Computed values

| Compound | System | Method | Remark | B-O distance at the transition state (a bond that the reaction forms) [Å] | H-O distance at the transition state (a bond that the reaction forms) [Å] | H-Cl distance at the transition state (a bond that the reaction forms) [Å] | O-H distance at the transition state (a bond that the reaction breaks, shorter of two) [Å] | O-H distance at the transition state (a bond that the reaction breaks, longer of two) [Å] | B-Cl distance at the transition state (a bond that the reaction breaks) [Å] |
|---|---|---|---|---|---|---|---|---|---|
| amorphous SiO2 with a surface OH density of 4.1 nm⁻² | reaction (O)2BCl* + H2O → (O)2B(OH)* + HCl (co-reactant's ligand exchange; following O-H* + BCl3 → O-BCl2* + HCl and then O-H* + O-BCl2* → (O)2BCl* + HCl; the grafted B is bonded to two O of the surface), computational cell spanning 1.45 nm^2 | r2SCAN+rVV10 | one patch of a glass that a learned potential made | 1.43 | 1.10 | 1.84 | 1.06 | 1.35 | 2.53 |